DFT results

formula, symmetry, system, theory, remark, result
monoclinic Fe-Co compound Fe₇Co, "C2/m, no. 12", "(010) slab, Fe₇Co termination above Fe₇Co", r²SCAN, -, local magnetic moment of the topmost Fe atoms 2.97 μ_B; local magnetic moment of the topmost Co atoms 1.94 μ_B
orthorhombic Cd₃TeS₂, "Fdd2, no. 43", "antisite sulfur on the cadmium sublattice, Wyck. 16b, frac. coords. 0.02 0.08 0.51", r2SCAN+rVV10 with HSE06 band edges, further charges may be stable, (-/2-) defect level above the top of the valence band 1.51 eV; (-/2-) defect level below the bottom of the conduction band 0.16 eV
monoclinic YScO₂(O₂), "Cm, no. 8", "vacancy on the oxygen sublattice, Wyckoff site 2a, x = 0.33, y = 0, z = 0.1", HSE, further charges may be stable, (0/2-) defect level above the top of the valence band 2.70 eV; (0/2-) defect level below the bottom of the conduction band 2.75 eV
Cd4TeSe3, R3m, "Cd vacancy, site 3a at 0 0 0", r2SCAN+rVV10 with HSE06 band edges, further charges may be stable, (-/2-) defect level above the top of the valence band 0.61 eV; (-/2-) defect level below the bottom of the conduction band 0.30 eV